DFT results

PBEsol + transition-state theory with r2SCAN vibrations predicts that titanium trialuminide (Al3Ti) (space group I4/mmm) (D0_22 structure, 0.2 at.% excess Ti) (remark: the same calculation in r2SCAN missed its lab check on diffusion in compounds) has an activation energy for net-transport (non-tracer) diffusion of whole formula units in the basal plane at 300 °C of 3.06 eV, a log10[D_f.u. (cm² s⁻¹)] for net mass transport, not tracer diffusion, at 100 °C, ⊥ c of -43.9, a log10[D_f.u. (cm² s⁻¹)] for net mass transport, not tracer diffusion, at 300 °C, ⊥ c of -29.5 and a log10[D_f.u. (cm² s⁻¹)] for net mass transport, not tracer diffusion, at 400 °C, ⊥ c of -25.5.
r2SCAN-D4//ωB97X-D3(BJ) gives gaseous Rh(Me-amd)(C2H4)2 (name: (N,N'-dimethylacetamidinato)bis(ethylene)rhodium) (remark: not checked against measurements) a vertical IP of 6.97 eV, an adiabatic IP of 6.53 eV, an adiabatic electron affinity (AEA) of 0.20 eV and a VDE (anion) of 2.11 eV.